Q: What does GGA-PBEsol give for randomly placed Re atoms on Rh sites in Rh (Fm-3m) (2.9 per 100 lattice sites)?
A: The root-mean-square displacement of the atoms from their lattice sites is 0.02 Å and the largest principal strain against the perfect crystal at equal volume (in any cell, uncertain by up to 2 points) is 0.1 %.

Q: What does GGA-PBEsol give for random substitution of tungsten by ruthenium in hexagonal C1 W1 (P$\bar{6}$m2) (W-site fraction 24%, overall site fraction 11.8/100)?
A: The root-mean-square displacement of the atoms from their lattice sites is 0.02 Å and the largest principal strain against the perfect crystal at equal volume (in any cell, uncertain by up to 2 points) is 0.3 %.